Crystal	Symmetry	System	Method	Remark	Result
triclinic PdBa2H4	P1, no. 1	-	r²SCAN+rVV10	-	crystal density 5.12 g/cc; formation energy with respect to competing phases 19 meV per atom; cohesive energy per atom 3.23 eV atom⁻¹
monoclinic TiHfSr2O6	P21/c, no. 14	-	r²SCAN	-	crystal density 6.47 g/cc; formation energy with respect to competing phases 13 meV per atom; cohesive energy per atom 6.71 eV atom⁻¹
monoclinic Hf8ON2	C2/m, no. 12	(001) slab	r²SCAN	-	work function 3.94 eV
MnGaAl3	Imma	-	r²SCAN	-	magnetization M 0.00 μ_B/atom
monoclinic Hf7TeO16	P21, no. 4	-	r²SCAN	-	V/N 11.9 Å3/atom
tetragonal PtIr	P4/nmm, no. 129	-	revTPSS	-	crystal density 22.15 g/cc; D(EF) 0.99 per eV per atom
Mg23PtN16	P1	-	r²SCANh	-	computed band-gap energy 1.40 eV
triclinic Be3Zn4H4Te5	P1, no. 1	-	G0W0 with spin-orbit coupling	-	computed band-gap energy 2.96 eV
monoclinic Sc3CsO5	P21/m, no. 11	-	r²SCAN	-	V/N 15.7 Å3/atom
monoclinic copper niobate (CuNb2O6)	P21/c, no. 14	(100) slab	r²SCAN+U+rVV10	-	surface energy γ 1.12 J m-2
tetragonal Zn2GeTe4	I-42m, no. 121	-	HSE06	-	computed Eg^dir 1.62 eV; computed E_gap with SO coupling 0.86 eV
TaNb	P42/mmc	(100) surface	r²SCAN	-	surface energy γ 2.54 J m-2
triclinic iridium disulfide (IrS2)	P-1, no. 2	(001) slab	r²SCAN	-	work function 5.98 eV
luzonite-type In3GaAs4	P-43m	(110) surface	r²SCAN+rVV10	-	EA (semi-local DFT) 4.66 eV; semilocal ionization energy 5.09 eV
Nb5MoC6	Cmcm	-	r²SCAN	-	D(EF) 0.188 per eV per atom
Ca3Sc3AlSi2	Fmmm	-	r²SCAN	-	mean energy for a set of vacant lattice sites 1.22 eV
tetragonal CuLaSb2	P4/nmm, no. 129	(201) slab	PBEsol	-	surface energy γ 0.94 J m-2
Mg3Nb6O11	P-3m1	-	HSE06	-	computed band-gap energy 1.23 eV
Pb12Ti11TcO35F	Fmm2	-	r²SCAN	-	crystal density 7.61 g/cc; formation energy with respect to competing phases 21 meV per atom; cohesive energy per atom 5.66 eV atom⁻¹
W4Pd2C3	P63/mmc	-	r²SCAN	-	formation energy per atom -0.10 eV atom⁻¹
LiRh3O6	I41/amd	(001) surface	RPBE	-	ΔE_O (RPBE) 1.92 eV; ΔE_Cl (RPBE) -0.17 eV; oxygen adsorption energy minus chlorine adsorption energy calculated with the RPBE functional 2.08 eV
Cs4In3AlSi2P8	P21212	-	r²SCAN+rVV10	-	computed band-gap energy 1.90 eV
hexagonal Zr3HgN2	P63/mmc, no. 194	-	r²SCAN	-	V/N 15.6 Å3/atom
triclinic WHf15O32	P1, no. 1	(20-1) slab	r²SCAN	-	surface energy γ 1.55 J m-2
τ1-Al3Fe3Si2	-	-	r²SCAN	-	magnetization M 0.00 μ_B/atom
cubic Co3Fe5	Im-3m, no. 229	(100) slab	r²SCAN	-	surface energy γ 2.92 J m-2
trigonal SnTiB2O3N2	P312, no. 149	-	r²SCAN	-	crystal density 3.27 g/cc; formation energy with respect to competing phases 15 meV per atom; cohesive energy per atom 6.29 eV atom⁻¹
Zn2Ta2O7	C2/m	(021) surface	r²SCAN+rVV10	about 1.5 eV less on a face of like energy; the crystal distorts in a learned potential	EA (semi-local DFT) 4.58 eV; semilocal ionization energy 8.48 eV
rhombohedral WTaCsN4	R-3m, no. 166	-	r²SCAN+rVV10	-	formation energy per atom -0.86 eV atom⁻¹
rhombohedral Ge10Si7	R-3m, no. 166	-	HSE06	-	computed band-gap energy 1.64 eV
cubic ZnMg3Se4	P-43m, no. 215	-	r²SCAN+rVV10	-	shear modulus 19 GPa; modulus of elasticity 52 GPa
orthorhombic Cu2SrO4	Pbcm, no. 57	(100) slab, slab: large	the study of adsorption in HSE06+D4 (starting from r²SCAN's structures)	at this coverage	ΔE_ads(OH) at the HSE06-D4 level 2.14 eV